{"formula": "tetragonal CoBaSi", "sg": "P4/nmm, no. 129", "xc": "r2SCAN+rVV10", "N(E) within ~0.2 eV of EF [states/eV per atom]": 0.494, "spin polarization near the Fermi level [%]": -35.25, "maximum spin magnetic moment on a single atom [μ_B]": 0.047}
{"formula": "orthorhombic ordered Hf₀.₅Ti₀.₅Si₂ (100)", "sg": "Pmma, no. 51", "case": "thickness t = 9.0 Å", "xc": "LDA", "N(E) within ~0.2 eV of EF [states/eV per atom]": 0.373}
{"formula": "tetragonal CuPd₄ (110)", "sg": "I4/mmm, no. 139", "case": "thickness t = 3.9 Å", "xc": "PBEsol", "remark": "doubtful", "N(E) within ~0.2 eV of EF [states/eV per atom]": 1.868}
{"formula": "cubic SnAu₂Mg", "sg": "Fm3̄m, no. 225", "xc": "HSE06", "N(E) within ~0.2 eV of EF [states/eV per atom]": 0.245, "mean magnitude of the group velocity on the Fermi surface [10⁵ m/s]": 12.21}